First-principles data

r2SCAN+rVV10 gives a two-dimensional structure of rhombohedral GeTiO₃ (R3̄) (1L nanosheet) (remark: doubtful) an average nearest-neighbor distance of 1.912 Å.